First-principles data

| Formula | Symmetry | System | Theory | Remark | Result |
|---|---|---|---|---|---|
| Zr$_{8}$Tc | R32 | - | DFT (r2SCAN) | - | magnetization M 0.00 μ_B/atom |
| W2ReB2C2 | P63mc | - | DFT (r2SCAN) | - | V/N 9.8 Å3/atom |
| Zn$_{2}$Sn$_{2}$AsP$_{3}$ | C2 | (110) surface | DFT (r2SCAN) | may be polar | surface energy σ 0.89 J/m^2 |
| Tl$_{8}$CaO$_{5}$ | R$\bar{3}$m | carriers: both | HSE06 with spin-orbit coupling where it matters | - | electron effective mass m* 0.57 m_0 |
| Ca$_{4}$CrV$_{3}$O$_{12}$ | P$\bar{1}$ | - | r2SCAN+U | - | energy relative to the most stable decomposition products 21 meV per atom |
| indium(I) iodide | Fm$\bar{3}$m | - | HSE06 with spin-orbit coupling where it matters, averaged at 300 K | - | average hole effective mass (HSE06) 0.24 m_0 |
| CsNbW$_{2}$Se$_{6}$ | P$\bar{6}$2m | temperature: 600, bands: hse06, carriers: electrons, doping: 19 | AMSET without the carriers' screening of phonons (r2SCAN's bands fitted to HSE06's, with spin-orbit coupling) | - | electron mobility at 600 K (AMSET) 25 cm2/V·s; AMSET electron mobility along the second-best axis at 600 K 38 cm2/V·s; relative contribution of polar optical phonons to electron scattering in the pure crystal at 600 K 89 %; electron POP scattering rate at 600 K (undoped crystal) 127.8 per ps; AMSET-calculated mobility at 600 K for an electron concentration of 10¹⁹ cm⁻³ 21 cm2/V·s; σ (AMSET, n$_{e}$ = 10¹⁹ cm⁻³, T = 600 K) 34 S/cm |
| KNa$_{3}$Mg$_{2}$Si$_{2}$S$_{8}$ | P222 | - | r2SCAN+rVV10 | - | theoretical density 2.36 g cm⁻³; E$_{coh}$ per atom 3.94 eV per atom |
| magnesium zirconate | R3c | - | DFT (r2SCAN) | - | computed E$_{gap}$ 5.31 eV |
| Cu$_{3}$Au$_{3}$Ta$_{2}$Te$_{8}$ | R3m | temperature: 600, bands: hse06, carriers: holes, doping: 19 | perturbation theory (r2SCAN) | - | ε$_{∞}$ (AMSET input) 8.9 |
| InO(NO$_{3}$) | P2/c | - | HSE06 with spin-orbit coupling where it matters | - | electron effective mass m* 0.54 m_0 |
| Lu$_{2}$MoO$_{6}$ | P321 | - | hybrid DFT (HSE06) | - | computed E$_{gap}$ 3.61 eV |